DFT results

r²SCAN+rVV10 predicts that the band of the skeletal bend at CH bonded to two C (the lower in wavenumber of 2 such; one mode per cell) at the reacting site after the step O-H* + SiPh(OMe)3 → O-SiPh(OMe)2* + MeOH on Q³ α-cristobalite SiO2(101) surface (4.9 SiOH nm⁻²) (slab model with a cell area of 1.6 nm²) (remark: such values missed their lab check in r2SCAN+rVV10; the product may have lower forms) has a harmonic wavenumber of 631 cm-1 and a harmonic wavenumber with D in place of H of 604 cm-1.
HSE06 (partly with r²SCAN force constants) + T-matrix and Boltzmann transport gives a tin atom occupying a gallium lattice site (SnGa) in gallium antimonide (charge state +1, free-carrier scattering neglected, defect concentration 1 × 10²⁰ cm⁻³) (remark: the same calculation in r2SCAN missed its lab check on dopants that give free carriers; the defect's scattering is probably a little low) a lattice thermal conductivity at 200 K of 47.9 W/(m K), a lattice thermal conductivity at 400 K of 24.5 W/(m K) and a lattice thermal conductivity at 600 K of 15.9 W/(m K).